{"formula": "orthorhombic Al3As2Bi", "sg": "Imm2, orthorhombic", "xc": "PBEsol", "bulk modulus [GPa]": 61}
{"formula": "Ta2V2AlSn", "sg": "C2/m", "xc": "r²SCAN+D3(BJ)", "average volume per atom [Å³ per atom]": 16.1}
{"formula": "tetragonal PtMo2Ti3", "sg": "P4/mmm, tetragonal", "case": "at a pressure of 4 GPa", "xc": "r2SCAN", "remark": "without LO-TO splitting", "highest Γ-point phonon frequency [cm-1]": 308}
{"formula": "monoclinic Ca4ClF7", "sg": "Pm, monoclinic", "xc": "PBEsol", "remark": "without LO-TO splitting", "highest Γ-point phonon frequency [cm-1]": 415}
{"formula": "rhombohedral Cd2Mg2KSb3", "sg": "R-3m, rhombohedral", "xc": "LDA", "theoretical Eg^dir [eV]": 0.217}
{"formula": "tetragonal scheelite VBiO4", "case": "+1% axial strain in the [001] direction", "xc": "MACE-MPA-0 (machine-learned potential)", "total energy per atom referenced to zero strain [meV per atom]": 0.484, "uniaxial stress σ (positive in tension) [GPa]": 1.164}
{"formula": "Sc2TeS", "sg": "P63/mmc", "case": "-1.2% biaxial strain in the (0001) plane", "xc": "MACE-MPA-0 (machine-learned potential)", "total energy per atom referenced to zero strain [meV per atom]": 2.672, "mean in-plane normal stress in the tension-positive convention [GPa]": -1.721}
{"formula": "monoclinic Al3NiCo2", "sg": "C2/m, monoclinic", "case": "ε_biax = -4.5% in the (001) plane, all other strains zero", "xc": "HSE06", "remark": "without LO-TO splitting", "highest Γ-point phonon frequency [cm-1]": 487}
{"formula": "monoclinic Pd2P4S11O", "sg": "P2, monoclinic", "xc": "HSE06", "CBM effective mass [m₀]": 0.92}
{"formula": "akimotoite (MgSiO3)", "sg": "R-3", "case": "+1.5% uniaxial strain along [0001]", "xc": "PBEsol", "lowest zone-center optical phonon frequency (negative if imaginary) [cm-1]": 271.7, "Tr(κL)/3 at 300 K [W/mK]": 21.52, "phonon thermal conductivity κph in the plane normal to c at 300 K [W/mK]": 24.12, "κL along the c axis at 300 K [W/mK]": 16.33, "isotropic average of the lattice thermal conductivity tensor at 300 K in the absence of isotopic disorder [W/mK]": 21.90, "experiment": "unstrained MgSiO3 (enstatite, Pbca): thermal conductivity = 4.34 W/(m K) (293 K), thermal conductivity = 4.47 W/(m K) (293 K)"}
{"formula": "monoclinic Al2Cs2As2S", "sg": "C2/m, monoclinic", "case": "at a pressure of 2 GPa", "xc": "HSE06", "unit-cell parameter a [Å]": 13.10, "unit cell dimension b [Å]": 4.021, "length of lattice vector c [Å]": 8.672, "theoretical density [g/cm3]": 4.263, "mean NN distance [Å]": 2.639, "smallest first-neighbour distance of arsenic [Å]": 2.480}
{"formula": "HfTaPt10", "sg": "C2/m", "xc": "HSE06", "density of states within about 0.4 eV of the Fermi energy [states/eV per atom]": 0.557}